DFT results

According to r2SCAN meta-GGA, Ag2AlInO4 (space group P-3m1) has a calculated band gap Eg of 1.1 eV.